| Compound | Symmetry | Case | Functional | Remark | Total energy with respect to the Pmm2 configuration with 57% unlike-atom pairs [meV/atom] |
|---|---|---|---|---|---|
| ReTiV2S8 | Amm2, no. 38 | - | BEEF-vdW | doubtful: it includes the strain energy of another functional's geometry | 5.977 |
| SnReMo2S8 | Amm2, no. 38 | - | r2SCAN | doubtful: it includes the strain energy of another functional's geometry | -7.347 |
| ZnMg3SeS2Te | Pmm2, no. 25 | Pmm2 site ordering, fraction of unlike pairs = 29% | HSE06 | - | -3.562 |